Computed values

the gas-phase ligand exchange CrO2Cl2 + AlH(CH3)2 → CrH(O)2Cl + Al(CH3)2Cl
functional: ωB97X-D3(BJ)
remark: a species has a lower, rearranged form
Cr-H distance (new bond in the first product): 1.55 Å
Cr-H Mayer bond order (new bond in the first product): 0.83
Hirshfeld charge on the Cr in the first product: 0.69 e